CsNi2B2 in Cmcm was studied in r2SCAN meta-GGA, where its E_f equals -0.18 eV per atom. Within r2SCAN meta-GGA, Hf4CN2 in C2/m is found to have a cell volume per atom of 13.6 A^3/atom. ZnBe3Te4 in P3m1 was studied in r2SCAN meta-GGA, where its volumetric mass density equals 5.19 g/cm3, its energy relative to competing phases equals 29 meV/atom and its energy of cohesion equals 3.21 eV per atom. Ti3H5O in P-3m1 was studied in r2SCAN meta-GGA, where its volumetric mass density equals 3.90 g/cm3, its energy relative to competing phases equals 37 meV/atom, its energy of cohesion equals 4.15 eV per atom and its total DOS at the Fermi energy equals 0.29 per eV per atom. TiWAl2 in I4/mmm was studied in r2SCAN meta-GGA, where its E_f equals -0.26 eV per atom. Within r2SCAN meta-GGA, RbSc3Ta2Te2O16 in P2/c is found to have an E_f of -2.60 eV per atom. Within r2SCAN meta-GGA, a (1 1 0)-oriented surface of CaLaN3 in P4/nmm is found to have a γ_surf of 0.53 J/m^2. Y5N3Te3 in Cmcm was studied in r2SCAN meta-GGA, where its E_f equals -1.74 eV per atom. Li7Ho2Ir4B6 in P4/mbm was studied in DFT (PBEsol), where its volumetric mass density equals 8.84 g/cm3 and its total DOS at the Fermi energy equals 0.38 per eV per atom. Within RPBE, Pd4Se in P-421c (remark: +2.07 eV on another face) is found to have a C adsorption energy (RPBE) of 2.31 eV. Os4HgSb12 in Im-3 was studied in r2SCAN meta-GGA, where its cell volume per atom equals 24.5 A^3/atom. Within r2SCAN meta-GGA, the (101) surface of Tb6InSi2 in Immm is found to have a workfunction of 3.70 eV.